DFT results

Formula  Symmetry  Case  Theory  net spin magnetic moment per cell [μB]  Largest local magnetic moment (spin contribution) [μB]
Gd2Nb2PO7  P1  mid pair  PBEsol+U  28  6.853